r2SCAN gives cesium hafnium sulfide (CsHf2S4) (space group P2_1/m, monoclinic) a density of 5.26 g cm⁻³, a ΔE vs. competing phases of -30 meV atom⁻¹, a crystal binding energy relative to isolated atoms of 5.45 eV/atom and a total DOS at the Fermi energy of 0.32 per eV per atom.